Computed values

Ga3SeS2, atomically thin sheet; PET-OMat-S (machine-learned potential); mixing enthalpy ΔH_mix with respect to GaSe and GaS in the same 2D structure 3.661 meV/atom